Q: What does DD-PBE0 on HSE06 geometries give for F_{O}-v_{Ge} in rutile GeO2 (charge -2, spin 1/2, about Cs symmetry, nucleus: Ge with 6 O at 1.86 to 1.91 Å, 1.91 Å from the atom with the most spin)?
A: The quadrupole coupling eQVzz/h of ⁷³Ge is 13.9 MHz and the net spin on the atom (in its Voronoi cell) is -0.008 electrons.